When the reaction HCl* → Cl* + H* on Ir(111) is calculated with optB88-vdW//rev-vdW-DF2 (remark: the same calculation in rev-vdW-DF2 missed its lab check), the forward barrier Ea,fwd, referenced to the adsorbed reactant is 0.03 eV and the ETS − E(gas-phase reactant) is -0.24 eV.